Relaxed structures from a DFT study of these cases:
- Mo(C6H6)2 adsorbed on amorphous TiO2 with 4.1 OH per nm²
- the reaction Mo(C6H6)2 → Mo(C6H6)* + C6H6 on amorphous TiO2 with 4.1 OH per nm²
- the reaction O-H* + Mo(C6H6)2 → O-Mo(C6H6)(C6H6·H)* on amorphous TiO2 with 4.1 OH per nm²

They can include metastable forms and reference structures, such as a clean host or a free molecule. Learned potentials proposed many of the starting structures, and made any amorphous part.

A slab (C12H18MoO75Ti36), relaxed in r2SCAN+rVV10 with the first 47 atoms held:
142
Lattice="13 0 0 -6.5 11.2583 0 0 0 32.5" pbc="T T F"
O 7.145 3.862 6
O -3.152 5.491 6.403
O 4.19 3.112 6.476
O 3.922 0.177 6.751
Ti 8.773 4.061 6.781
O -2.293 8.465 6.923
O 9.6 2.466 7.042
Ti 5.65 3.967 7.07
Ti -2.344 6.75 7.476
Ti 3.905 1.723 7.724
O 5.365 5.664 7.66
Ti -2.189 10.043 7.885
O -0.652 6.258 7.987
Ti 9.406 1.253 8.396
O 8.118 4.448 8.43
O 4.618 8.38 8.356
O 4.009 11.092 8.418
O 5.609 2.754 8.466
O 7.615 0.843 8.588
O 2.293 1.978 8.579
O -0.467 9.516 8.633
O -3.709 9.711 8.83
Ti 5.281 6.845 9.042
O 4.681 0.531 9.054
O -3.212 6.684 9.059
O 7.301 7.459 9.077
O 1.489 4.777 9.332
O 6.505 10.214 9.358
Ti 4.756 9.804 9.48
Ti 6.247 1.338 9.596
Ti 8.244 5.801 9.605
Ti 0.102 5.889 9.558
Ti -5.104 9.102 9.731
O 9.808 2.031 9.946
O 3.756 6.204 9.909
Ti 1.299 1.832 10.098
Ti 0.307 9.35 10.187
O 2.165 9.78 10.227
O -0.526 1.768 10.281
O 6.402 5.481 10.282
O 0.693 7.411 10.531
Ti 2.87 4.807 10.566
O -1.097 5.112 10.661
O 4.293 3.589 10.766
O 5.373 8.192 10.752
O -0.17 11.157 10.923
O 1.778 0.325 10.963
O 6.779 2.572 11.071
Ti 10.99 1.422 11.196
O 8.902 5.043 11.155
O 1.8 3.096 11.32
O -1.376 8.968 11.307
O 4.395 10.724 11.274
Ti 5.809 4.258 11.445
O -4.414 8.751 11.438
Ti -2.453 4.95 11.837
Ti 2.667 10.122 11.958
O 10.697 3.056 12.148
O 1.965 5.501 12.116
O 8.769 0.711 12.167
Ti 1.511 7.302 12.299
Ti -2.862 8.573 12.322
O 4.694 5.587 12.38
Ti 5.085 7.504 12.365
O 3.134 8.122 12.37
O 0.938 9.341 12.43
O -2.444 6.764 12.535
Ti -0.745 10.403 12.628
Ti 2.151 0.09 12.729
Ti 7.45 1.836 12.677
O -2.703 10.582 12.751
O 6.816 6.988 12.987
O 11.917 1.193 13.078
Ti 1.866 3.45 13.187
O 6.348 3.896 13.321
O 6.247 0.753 13.463
O 2.156 1.683 13.509
O 5.47 8.971 13.478
O -5.588 10.362 13.64
O -2.211 4.747 13.79
O 0.473 6.914 13.839
Ti -1.452 2.996 13.878
H 0.197 5.988 13.94
Ti 5.422 10.812 13.919
O 0.263 3.681 13.956
Ti 7.329 8.366 14.008
O 3.506 10.493 14.043
O 8.379 2.58 14.137
O -3.758 8.192 14.066
O -1.093 9.254 14.089
O 3.258 4.027 14.233
Ti 4.792 4.947 14.204
Ti -2.92 6.43 14.433
O 4.413 6.679 14.699
H 7.094 0.324 15
O 8.531 5.591 15.022
Ti 7.502 4.132 15.056
H 3.959 1.829 15.382
O 10.778 2.419 15.381
Ti -0.351 8.281 15.38
O 1.468 8.789 15.398
H -2.425 10.588 15.433
O -1.629 6.849 15.54
O 7.855 0.298 15.609
Ti 2.721 10.01 15.649
O 5.8 11.187 15.65
O 5.875 4.592 15.701
O 6.786 8.079 15.696
Ti 9.068 1.841 15.794
C 3.321 1.269 16.053
H -6.337 11.006 16.051
C -3.109 11.114 16.087
Ti 5.064 7.583 16.155
O 8.173 3.164 16.548
O 4.014 8.998 16.473
O 9.838 0.334 16.831
H 10.811 0.304 16.848
C 2.399 1.951 16.884
H 2.348 3.033 16.855
O -0.778 9.11 16.909
H -3.861 9.296 17.015
C -3.928 10.378 16.983
H -1.39 9.798 17.23
H 5.442 5.636 17.403
O 5.066 6.508 17.606
C 1.578 1.221 17.78
C -4.831 11.061 17.841
H 6.216 2.481 17.926
H 6.744 0.045 18.018
Mo 3.737 0.685 18.198
H 0.892 1.745 18.435
H -5.446 10.504 18.537
C 5.673 1.835 18.606
C 5.977 0.455 18.664
C 4.648 2.363 19.428
H 4.398 3.416 19.371
C -1.242 10.859 19.539
H -1.008 9.802 19.57
C 3.93 1.512 20.306
C 4.234 0.129 20.361
H 3.138 1.917 20.922
H -2.82 10.737 21.025

A slab (C12H18MoO75Ti36), relaxed in r2SCAN+rVV10 with the first 47 atoms held:
142
Lattice="13 0 0 -6.5 11.2583 0 0 0 32.5" pbc="T T F"
O 7.145 3.862 6
O -3.152 5.491 6.403
O 4.19 3.112 6.476
O 3.922 0.177 6.751
Ti 8.773 4.061 6.781
O -2.293 8.465 6.923
O 9.6 2.466 7.042
Ti 5.65 3.967 7.07
Ti -2.344 6.75 7.476
Ti 3.905 1.723 7.724
O 5.365 5.664 7.66
Ti -2.189 10.043 7.885
O -0.652 6.258 7.987
Ti 9.406 1.253 8.396
O 8.118 4.448 8.43
O 4.618 8.38 8.356
O 4.009 11.092 8.418
O 5.609 2.754 8.466
O 7.615 0.843 8.588
O 2.293 1.978 8.579
O -0.467 9.516 8.633
O -3.709 9.711 8.83
Ti 5.281 6.845 9.042
O 4.681 0.531 9.054
O -3.212 6.684 9.059
O 7.301 7.459 9.077
O 1.489 4.777 9.332
O 6.505 10.214 9.358
Ti 4.756 9.804 9.48
Ti 6.247 1.338 9.596
Ti 8.244 5.801 9.605
Ti 0.102 5.889 9.558
Ti -5.104 9.102 9.731
O 9.808 2.031 9.946
O 3.756 6.204 9.909
Ti 1.299 1.832 10.098
Ti 0.307 9.35 10.187
O 2.165 9.78 10.227
O -0.526 1.768 10.281
O 6.402 5.481 10.282
O 0.693 7.411 10.531
Ti 2.87 4.807 10.566
O -1.097 5.112 10.661
O 4.293 3.589 10.766
O 5.373 8.192 10.752
O -0.17 11.157 10.923
O 1.778 0.325 10.963
O 6.779 2.572 11.072
Ti 10.99 1.423 11.196
O 8.901 5.042 11.155
O 1.8 3.097 11.321
O -1.376 8.968 11.304
O 4.394 10.724 11.275
Ti 5.809 4.258 11.445
O -4.412 8.753 11.438
Ti -2.454 4.951 11.837
Ti 2.667 10.123 11.959
O 10.697 3.057 12.148
O 1.965 5.502 12.115
O 8.767 0.711 12.167
Ti 1.511 7.301 12.299
Ti -2.859 8.575 12.324
O 4.694 5.587 12.379
Ti 5.085 7.504 12.365
O 3.134 8.122 12.37
O 0.938 9.342 12.43
O -2.445 6.765 12.535
Ti -0.745 10.403 12.626
Ti 2.151 0.09 12.729
Ti 7.449 1.836 12.678
O -2.702 10.586 12.75
O 6.816 6.988 12.986
O 11.917 1.194 13.078
Ti 1.864 3.449 13.188
O 6.348 3.895 13.321
O 6.246 0.752 13.464
O 2.152 1.683 13.512
O 5.469 8.971 13.477
O -5.59 10.363 13.639
O -2.215 4.746 13.789
O 0.473 6.911 13.838
Ti -1.453 2.997 13.878
H 0.198 5.985 13.939
Ti 5.421 10.812 13.918
O 0.262 3.684 13.955
Ti 7.329 8.366 14.007
O 3.504 10.494 14.041
O 8.379 2.579 14.137
O -3.76 8.192 14.067
O -1.1 9.245 14.08
O 3.257 4.028 14.232
Ti 4.792 4.947 14.204
Ti -2.923 6.429 14.433
O 4.414 6.679 14.698
H 7.094 0.326 14.999
O 8.528 5.591 15.022
Ti 7.502 4.131 15.057
H 3.987 1.838 15.374
O 10.779 2.42 15.381
Ti -0.354 8.278 15.374
O 1.464 8.791 15.392
H -2.415 10.596 15.425
O -1.63 6.846 15.539
O 7.854 0.299 15.609
Ti 2.718 10.01 15.646
O 5.799 11.187 15.649
O 5.874 4.589 15.701
O 6.785 8.081 15.695
Ti 9.069 1.841 15.794
C 3.346 1.284 16.046
H -6.335 11.009 16.046
C -3.094 11.128 16.08
Ti 5.064 7.586 16.154
O 8.173 3.163 16.549
O 4.01 8.998 16.471
O 9.838 0.333 16.829
H 10.811 0.303 16.846
H 2.384 3.054 16.847
C 2.429 1.972 16.877
O -0.782 9.109 16.901
H -3.863 9.316 17.003
C -3.92 10.397 16.975
H -1.389 9.801 17.222
H 5.447 5.639 17.402
O 5.069 6.511 17.605
C 1.602 1.247 17.774
C -4.817 11.086 17.834
H 6.241 2.477 17.916
H 6.757 0.04 18.001
Mo 3.756 0.696 18.191
H 0.918 1.776 18.426
H -5.439 10.534 18.527
C 5.7 1.834 18.599
C 5.996 0.452 18.653
C 4.68 2.366 19.425
H 4.434 3.419 19.368
C -1.225 10.858 19.528
H -0.999 9.8 19.554
C 3.958 1.516 20.301
C 4.254 0.131 20.352
H 3.162 1.923 20.912
H -2.809 10.739 21.009

A slab (C12H18MoO75Ti36), relaxed in r2SCAN+rVV10 with the first 47 atoms held:
142
Lattice="13 0 0 -6.5 11.2583 0 0 0 32.5" pbc="T T F"
O 7.145 3.862 6
O -3.152 5.491 6.403
O 4.19 3.112 6.476
O 3.922 0.177 6.751
Ti 8.773 4.061 6.781
O -2.293 8.465 6.923
O 9.6 2.466 7.042
Ti 5.65 3.967 7.07
Ti -2.344 6.75 7.476
Ti 3.905 1.723 7.724
O 5.365 5.664 7.66
Ti -2.189 10.043 7.885
O -0.652 6.258 7.987
Ti 9.406 1.253 8.396
O 8.118 4.448 8.43
O 4.618 8.38 8.356
O 4.009 11.092 8.418
O 5.609 2.754 8.466
O 7.615 0.843 8.588
O 2.293 1.978 8.579
O -0.467 9.516 8.633
O -3.709 9.711 8.83
Ti 5.281 6.845 9.042
O 4.681 0.531 9.054
O -3.212 6.684 9.059
O 7.301 7.459 9.077
O 1.489 4.777 9.332
O 6.505 10.214 9.358
Ti 4.756 9.804 9.48
Ti 6.247 1.338 9.596
Ti 8.244 5.801 9.605
Ti 0.102 5.889 9.558
Ti -5.104 9.102 9.731
O 9.808 2.031 9.946
O 3.756 6.204 9.909
Ti 1.299 1.832 10.098
Ti 0.307 9.35 10.187
O 2.165 9.78 10.227
O -0.526 1.768 10.281
O 6.402 5.481 10.282
O 0.693 7.411 10.531
Ti 2.87 4.807 10.566
O -1.097 5.112 10.661
O 4.293 3.589 10.766
O 5.373 8.192 10.752
O -0.17 11.157 10.923
O 1.778 0.325 10.963
O 6.779 2.573 11.073
Ti 10.986 1.417 11.194
O 8.897 5.035 11.155
O 1.81 3.08 11.342
O -1.388 8.975 11.263
O 4.4 10.725 11.278
Ti 5.808 4.256 11.442
O -4.394 8.766 11.436
Ti -2.456 4.949 11.831
Ti 2.658 10.121 11.957
O 10.706 3.055 12.143
O 1.96 5.511 12.101
O 8.781 0.724 12.156
Ti 1.508 7.303 12.298
Ti -2.826 8.593 12.325
O 4.691 5.588 12.375
Ti 5.066 7.504 12.355
O 3.133 8.117 12.36
O 0.927 9.335 12.427
O -2.447 6.768 12.523
Ti -0.749 10.429 12.622
Ti 2.147 0.094 12.729
Ti 7.475 1.848 12.674
O -2.699 10.627 12.728
O 6.798 6.993 12.999
O 11.911 1.188 13.094
Ti 1.872 3.406 13.208
O 6.341 3.904 13.328
O 6.292 0.736 13.472
O 5.445 8.983 13.462
O 2.15 1.656 13.589
O -5.596 10.348 13.615
O -2.236 4.743 13.786
Ti -1.452 3.006 13.875
O 0.257 3.691 13.943
O 0.51 6.892 13.878
Ti 5.405 10.803 13.909
H 0.265 5.958 13.983
Ti 7.325 8.376 13.995
O -1.184 9.149 13.961
O 3.471 10.493 14.038
O 8.397 2.608 14.131
O -3.785 8.182 14.067
O 3.261 4.03 14.221
Ti 4.785 4.951 14.198
Ti -2.932 6.437 14.407
O 4.381 6.689 14.683
H 7.095 0.379 15.008
Ti 7.493 4.154 15.045
O 8.518 5.615 15.011
Ti -0.384 8.265 15.296
O 10.802 2.427 15.392
O 1.376 8.892 15.395
O -1.633 6.827 15.523
O 7.858 0.358 15.616
Ti 2.686 10.063 15.648
O 5.883 4.647 15.703
O 6.73 8.171 15.7
O 5.779 11.109 15.663
Ti 9.076 1.881 15.792
Ti 5.016 7.604 16.13
H 6.29 10.412 16.101
O 8.191 3.214 16.543
O 3.953 9.001 16.472
H 10.811 0.338 16.831
O 9.838 0.368 16.834
O -0.898 9.028 16.868
H 8.089 6.659 17.135
H -1.709 8.747 17.304
H 5.46 5.687 17.381
H -2.886 5.225 17.455
O 5.086 6.556 17.603
C 8.68 6.746 18.036
C -3.169 5.939 18.217
H 6.425 3.875 18.43
H 7.377 8.233 18.921
H 8.459 2.645 19.128
C 8.281 7.651 19.051
C 6.839 4.054 19.415
C -2.408 6.048 19.408
H -1.538 5.421 19.554
C 8.002 3.348 19.811
H 5.392 5.575 19.961
Mo 8.436 5.578 19.974
C -3.963 7.757 20.245
C 6.254 5.006 20.287
C -2.805 6.956 20.423
H -4.28 8.431 21.031
C 8.581 3.593 21.081
H -2.237 7.023 21.342
H 9.48 3.066 21.375
C 6.834 5.25 21.557
C 7.998 4.544 21.955
H 6.403 5.995 22.213
H 8.453 4.748 22.917

A slab (C12H18MoO75Ti36), relaxed in r2SCAN+rVV10 with the first 47 atoms held:
142
Lattice="13 0 0 -6.5 11.2583 0 0 0 32.5" pbc="T T F"
O 7.145 3.862 6
O -3.152 5.491 6.403
O 4.19 3.112 6.476
O 3.922 0.177 6.751
Ti 8.773 4.061 6.781
O -2.293 8.465 6.923
O 9.6 2.466 7.042
Ti 5.65 3.967 7.07
Ti -2.344 6.75 7.476
Ti 3.905 1.723 7.724
O 5.365 5.664 7.66
Ti -2.189 10.043 7.885
O -0.652 6.258 7.987
Ti 9.406 1.253 8.396
O 8.118 4.448 8.43
O 4.618 8.38 8.356
O 4.009 11.092 8.418
O 5.609 2.754 8.466
O 7.615 0.843 8.588
O 2.293 1.978 8.579
O -0.467 9.516 8.633
O -3.709 9.711 8.83
Ti 5.281 6.845 9.042
O 4.681 0.531 9.054
O -3.212 6.684 9.059
O 7.301 7.459 9.077
O 1.489 4.777 9.332
O 6.505 10.214 9.358
Ti 4.756 9.804 9.48
Ti 6.247 1.338 9.596
Ti 8.244 5.801 9.605
Ti 0.102 5.889 9.558
Ti -5.104 9.102 9.731
O 9.808 2.031 9.946
O 3.756 6.204 9.909
Ti 1.299 1.832 10.098
Ti 0.307 9.35 10.187
O 2.165 9.78 10.227
O -0.526 1.768 10.281
O 6.402 5.481 10.282
O 0.693 7.411 10.531
Ti 2.87 4.807 10.566
O -1.097 5.112 10.661
O 4.293 3.589 10.766
O 5.373 8.192 10.752
O -0.17 11.157 10.923
O 1.778 0.325 10.963
O 6.78 2.573 11.067
Ti 10.986 1.42 11.196
O 8.902 5.039 11.156
O 1.811 3.079 11.344
O -1.393 8.977 11.255
O 4.399 10.727 11.278
Ti 5.809 4.256 11.44
O -4.39 8.768 11.436
Ti -2.452 4.955 11.837
Ti 2.657 10.125 11.957
O 10.712 3.06 12.148
O 1.96 5.513 12.101
O 8.777 0.726 12.154
Ti 1.506 7.301 12.299
Ti -2.822 8.59 12.328
O 4.689 5.588 12.37
Ti 5.062 7.505 12.356
O 3.13 8.118 12.36
O 0.925 9.34 12.426
O -2.446 6.767 12.535
Ti -0.752 10.435 12.612
Ti 2.141 0.083 12.729
Ti 7.471 1.851 12.672
O -2.7 10.63 12.73
O 6.792 6.984 13.007
O 11.91 1.185 13.098
Ti 1.873 3.395 13.211
O 6.347 3.901 13.317
O 6.288 0.738 13.471
O 5.443 8.978 13.467
O 2.143 1.645 13.59
O -5.598 10.337 13.622
O -2.231 4.748 13.799
Ti -1.452 3.007 13.881
O 0.26 3.686 13.947
O 0.502 6.894 13.872
O -1.196 9.128 13.929
Ti 5.406 10.8 13.912
H 0.268 5.959 13.986
Ti 7.318 8.361 14.011
O 3.467 10.492 14.032
O 8.404 2.614 14.119
O -3.791 8.179 14.072
O 3.266 4.016 14.22
Ti 4.783 4.953 14.19
Ti -2.928 6.442 14.429
O 4.364 6.683 14.681
H 7.086 0.374 15.006
Ti 7.5 4.166 15.034
O 8.527 5.628 15.041
Ti -0.396 8.29 15.291
O 10.8 2.417 15.394
O 1.373 8.884 15.398
O 7.85 0.355 15.613
O -1.64 6.863 15.555
Ti 2.688 10.055 15.642
O 5.888 4.661 15.684
O 6.717 8.141 15.713
O 5.771 11.1 15.667
Ti 9.07 1.877 15.779
Ti 5.007 7.573 16.143
H 6.25 10.386 16.116
O 8.174 3.206 16.525
O 3.957 8.989 16.452
H 10.799 0.334 16.836
O 9.826 0.36 16.83
O -0.906 9.174 16.803
H -1.787 9.05 17.166
H 5.442 3.13 17.468
H 5.43 5.697 17.603
O 5.001 6.565 17.646
H 7.876 5.763 17.933
H 7.01 1.382 18.305
C 5.477 2.899 18.525
H 9.478 3.978 18.595
C 6.374 1.914 19.001
C 7.969 5.482 18.976
H 3.991 4.388 19.074
C 4.655 3.611 19.435
C 8.887 4.472 19.354
H 6.436 6.855 19.658
C 7.166 6.114 19.959
Mo 6.819 3.865 20.11
C 6.452 1.637 20.388
C 9 4.088 20.712
H 7.157 0.9 20.753
C 4.726 3.328 20.822
H 9.683 3.296 20.995
C 5.624 2.341 21.299
C 7.284 5.734 21.319
H 4.107 3.879 21.519
C 8.199 4.719 21.697
H 6.659 6.205 22.067
H 5.695 2.142 22.361
H 8.273 4.415 22.734

A slab (C12H18MoO75Ti36), relaxed in r2SCAN+rVV10 with the first 47 atoms held:
142
Lattice="13 0 0 -6.5 11.2583 0 0 0 32.5" pbc="T T F"
O 7.145 3.862 6
O -3.152 5.491 6.403
O 4.19 3.112 6.476
O 3.922 0.177 6.751
Ti 8.773 4.061 6.781
O -2.293 8.465 6.923
O 9.6 2.466 7.042
Ti 5.65 3.967 7.07
Ti -2.344 6.75 7.476
Ti 3.905 1.723 7.724
O 5.365 5.664 7.66
Ti -2.189 10.043 7.885
O -0.652 6.258 7.987
Ti 9.406 1.253 8.396
O 8.118 4.448 8.43
O 4.618 8.38 8.356
O 4.009 11.092 8.418
O 5.609 2.754 8.466
O 7.615 0.843 8.588
O 2.293 1.978 8.579
O -0.467 9.516 8.633
O -3.709 9.711 8.83
Ti 5.281 6.845 9.042
O 4.681 0.531 9.054
O -3.212 6.684 9.059
O 7.301 7.459 9.077
O 1.489 4.777 9.332
O 6.505 10.214 9.358
Ti 4.756 9.804 9.48
Ti 6.247 1.338 9.596
Ti 8.244 5.801 9.605
Ti 0.102 5.889 9.558
Ti -5.104 9.102 9.731
O 9.808 2.031 9.946
O 3.756 6.204 9.909
Ti 1.299 1.832 10.098
Ti 0.307 9.35 10.187
O 2.165 9.78 10.227
O -0.526 1.768 10.281
O 6.402 5.481 10.282
O 0.693 7.411 10.531
Ti 2.87 4.807 10.566
O -1.097 5.112 10.661
O 4.293 3.589 10.766
O 5.373 8.192 10.752
O -0.17 11.157 10.923
O 1.778 0.325 10.963
O 6.78 2.571 11.071
Ti 10.985 1.419 11.195
O 8.904 5.04 11.156
O 1.805 3.082 11.338
O -1.39 8.971 11.266
O 4.395 10.727 11.273
Ti 5.811 4.254 11.439
O -4.391 8.775 11.44
Ti -2.452 4.958 11.84
Ti 2.656 10.126 11.956
O 10.708 3.059 12.148
O 1.959 5.507 12.106
O 8.781 0.727 12.16
Ti 1.51 7.304 12.3
Ti -2.827 8.593 12.337
O 4.699 5.59 12.373
Ti 5.07 7.509 12.359
O 3.137 8.121 12.363
O 0.931 9.336 12.423
O -2.449 6.767 12.546
Ti -0.751 10.422 12.614
Ti 2.144 0.086 12.725
Ti 7.469 1.85 12.679
O -2.699 10.627 12.746
O 6.798 6.993 13.012
O 11.914 1.182 13.099
Ti 1.866 3.41 13.199
O 6.356 3.899 13.318
O 6.289 0.738 13.47
O 5.454 8.992 13.459
O 2.152 1.657 13.575
O -5.586 10.351 13.643
O -2.23 4.746 13.802
Ti -1.463 3.004 13.882
O 0.505 6.901 13.864
Ti 5.404 10.805 13.926
O 0.258 3.67 13.965
H 0.241 5.972 13.966
Ti 7.323 8.372 14.017
O -1.176 9.145 13.96
O 3.475 10.495 14.038
O 8.393 2.59 14.148
O -3.786 8.18 14.081
O 3.271 4.02 14.206
Ti 4.796 4.947 14.19
Ti -2.932 6.438 14.439
O 4.395 6.679 14.689
H 7.097 0.366 14.992
O 8.52 5.613 15.029
Ti 7.506 4.144 15.056
H 4.144 1.706 15.19
Ti -0.414 8.281 15.323
O 10.794 2.396 15.39
O 1.39 8.863 15.372
H -4.024 11.135 15.536
O 7.834 0.329 15.634
O -1.627 6.842 15.556
Ti 2.685 10.031 15.642
O 5.877 4.606 15.695
O 6.722 8.17 15.717
O 5.78 11.107 15.687
Ti 9.065 1.856 15.811
C 4.093 1.196 16.144
H 6.265 10.39 16.124
Ti 5.019 7.575 16.155
C 3.146 0.159 16.339
H 1.807 4.15 16.263
H 0.143 2.283 16.454
O 3.954 8.974 16.474
O 8.176 3.189 16.554
O 9.823 0.337 16.842
H 10.796 0.306 16.838
O -0.891 9.187 16.809
H 5.641 2.403 17.083
H -0.694 10.092 17.07
C 4.935 1.592 17.215
C 1.677 3.632 17.205
C 0.736 2.579 17.309
H 5.438 5.627 17.395
O 5.028 6.484 17.6
C -3.465 10.774 17.595
H -4.189 9.981 17.736
Mo 2.771 1.751 17.913
H 3.208 4.784 18.229
C 2.48 3.986 18.317
C 4.823 0.95 18.478
C 0.59 1.881 18.534
H -0.119 1.066 18.611
C -2.629 11.173 18.668
H 5.449 1.269 19.301
C 2.334 3.286 19.541
H -2.721 10.692 19.634
C 1.388 2.235 19.651
H 2.957 3.543 20.388
H 1.289 1.691 20.582

A slab (C12H18MoO75Ti36), relaxed in r2SCAN+rVV10 with the first 47 atoms held:
142
Lattice="13 0 0 -6.5 11.2583 0 0 0 32.5" pbc="T T F"
O 7.145 3.862 6
O -3.152 5.491 6.403
O 4.19 3.112 6.476
O 3.922 0.177 6.751
Ti 8.773 4.061 6.781
O -2.293 8.465 6.923
O 9.6 2.466 7.042
Ti 5.65 3.967 7.07
Ti -2.344 6.75 7.476
Ti 3.905 1.723 7.724
O 5.365 5.664 7.66
Ti -2.189 10.043 7.885
O -0.652 6.258 7.987
Ti 9.406 1.253 8.396
O 8.118 4.448 8.43
O 4.618 8.38 8.356
O 4.009 11.092 8.418
O 5.609 2.754 8.466
O 7.615 0.843 8.588
O 2.293 1.978 8.579
O -0.467 9.516 8.633
O -3.709 9.711 8.83
Ti 5.281 6.845 9.042
O 4.681 0.531 9.054
O -3.212 6.684 9.059
O 7.301 7.459 9.077
O 1.489 4.777 9.332
O 6.505 10.214 9.358
Ti 4.756 9.804 9.48
Ti 6.247 1.338 9.596
Ti 8.244 5.801 9.605
Ti 0.102 5.889 9.558
Ti -5.104 9.102 9.731
O 9.808 2.031 9.946
O 3.756 6.204 9.909
Ti 1.299 1.832 10.098
Ti 0.307 9.35 10.187
O 2.165 9.78 10.227
O -0.526 1.768 10.281
O 6.402 5.481 10.282
O 0.693 7.411 10.531
Ti 2.87 4.807 10.566
O -1.097 5.112 10.661
O 4.293 3.589 10.766
O 5.373 8.192 10.752
O -0.17 11.157 10.923
O 1.778 0.325 10.963
O 6.778 2.576 11.069
Ti 10.986 1.421 11.195
O 8.906 5.044 11.156
O 1.802 3.095 11.324
O -1.373 8.954 11.307
O 4.398 10.725 11.275
Ti 5.812 4.254 11.441
O -4.428 8.757 11.442
Ti -2.45 4.955 11.84
Ti 2.66 10.132 11.957
O 1.967 5.499 12.118
O 8.778 0.715 12.166
O 10.705 3.058 12.152
Ti 1.516 7.31 12.298
Ti -2.866 8.583 12.317
O 4.699 5.586 12.385
Ti 5.083 7.503 12.359
O 3.145 8.11 12.363
O 0.948 9.319 12.436
O -2.445 6.765 12.545
Ti -0.752 10.385 12.622
Ti 2.151 0.092 12.728
Ti 7.452 1.845 12.678
O -2.71 10.577 12.776
O 6.817 6.986 12.999
O 11.919 1.189 13.085
Ti 1.871 3.452 13.186
O 6.356 3.898 13.323
O 6.267 0.758 13.458
O 2.163 1.686 13.518
O 5.475 8.98 13.462
O -5.583 10.362 13.642
O -2.21 4.745 13.802
O 0.48 6.905 13.85
Ti -1.45 3 13.881
H 0.198 5.98 13.937
Ti 5.425 10.81 13.911
O 0.268 3.679 13.957
Ti 7.338 8.372 13.997
O 3.506 10.486 14.036
O 8.394 2.586 14.141
O -3.756 8.195 14.074
O 3.266 4.027 14.239
Ti 4.8 4.945 14.205
O -1.055 9.29 14.159
Ti -2.919 6.435 14.436
O 4.43 6.679 14.713
H 7.124 0.314 14.96
O 8.528 5.598 15.033
Ti 7.511 4.132 15.055
H 3.985 1.817 15.367
O 10.793 2.403 15.386
Ti -0.301 8.259 15.375
O 1.515 8.77 15.394
O -1.633 6.868 15.543
H -2.356 10.582 15.475
O 7.866 0.29 15.597
Ti 2.742 10.011 15.647
O 5.878 4.574 15.708
O 6.786 8.147 15.703
O 5.791 11.161 15.658
Ti 9.074 1.84 15.79
C 3.346 1.263 16.04
H 6.441 10.592 16.096
C -3.061 11.11 16.107
Ti 5.079 7.589 16.161
O 4.038 9.003 16.493
O 8.18 3.161 16.552
O 9.833 0.338 16.845
C 2.409 1.95 16.85
H 2.344 3.03 16.794
H 10.807 0.317 16.856
O -0.65 9.029 16.987
C -3.88 10.384 17.01
H -3.809 9.303 17.059
H -1.434 9.511 17.28
H 5.486 5.635 17.366
O 5.122 6.504 17.608
C 1.592 1.229 17.756
H 6.215 2.516 17.795
C -4.796 11.074 17.847
H 6.731 0.075 17.904
Mo 3.765 0.731 18.199
H 0.894 1.757 18.393
C 5.704 1.887 18.514
C 6.007 0.505 18.584
H -5.403 10.524 18.556
H 4.454 3.485 19.284
C 4.709 2.436 19.361
H -0.95 9.873 19.54
C -1.179 10.93 19.505
C 4.019 1.602 20.28
C 4.328 0.22 20.354
H 3.242 2.018 20.908
H -2.712 10.839 21.04
